Computed values

1. YCuSi (P4/nmm), at 3 GPa: PBEsol density of states within about 0.2 eV of the Fermi level 0.388 states/eV per atom